Within r²SCAN, Ti3Ir2PdGa3 (P-62m) is found to have a lowest zone-center optical phonon frequency of 101 1/cm and a frequency of the highest optical mode at q = 0 neglecting LO–TO splitting of 294 1/cm.
Within HSE06, on the structure from r2SCAN+rVV10, of the electrons alone, Al2TeSe4 (I4/m) is found to have a refractive index n (HSE06) of 2.811 and a birefringence at the HSE06 level of 0.631.
Within r2SCAN, from the optical spectrum, NaBaAg (P-6m2) is found to have a ħω_p (Drude) of 3.19 eV.
KGa4 (I4/mmm) was studied in r²SCAN, where its density equals 4.94 g/cc, its E_coh equals 2.63 eV/atom and its D(EF) equals 0.27 per eV per atom.
La3MgGa3Si2O14 (P321) was studied in GGA-PBEsol, where its theoretical VBM–CBM gap equals 4.05 eV.
KTeO2F (Cm) was studied in r²SCAN, where its formation energy from the elements equals -1.71 eV/atom.
Within r²SCAN, CsLiZrS3 (Cmcm) is found to have an electronic contribution to the dielectric constant of 5.60, a lowest zone-center optical phonon frequency of 43 1/cm, a highest zone-centre phonon wavenumber with the longitudinal-optical (LO) correction of 505 1/cm and an average frequency of the IR-active modes of 67 1/cm.
Within r²SCAN, Nd2Ti3O9 (Pnma) (remark: without LO-TO splitting) is found to have a maximum zone-center phonon frequency (no LO-TO splitting) of 855 1/cm.
Cs3BeH5 (I4/mcm) was studied in r2SCAN+rVV10, where its volume per atom equals 20.7 A^3/atom.
antimony triiodide (C2/m) was studied in r2SCAN+rVV10, where its formation energy from the elements equals -0.34 eV/atom. In the lab, SbI3 (hexagonal, R-3) shows a formation enthalpy of -100.4 kJ/mol, or -0.2601 eV/atom (298 K).
BaIn3 (Pm-3m) was studied in GGA-PBE, where its net spin moment equals 0.00 μB per atom.
RbNbBr3Cl3 (R3) (element: Rb) was studied in PBEsol, harmonic, where its PBEsol frequency of the lowest zone-center optical mode (imaginary shown as negative) equals 28 1/cm, its PBEsol maximum zone-center phonon frequency without the nonanalytic term equals 334 1/cm, its lowest phonon frequency at cell-doubling q-points (PBEsol, negative if imaginary) equals 14 1/cm, its most negative imaginary-mode wavenumber calculated with the PBEsol functional (0 if none) equals 0 1/cm, its PBEsol highest phonon frequency ω_max equals 365 1/cm and its PBEsol mean phonon frequency ⟨ω⟩ equals 124 1/cm.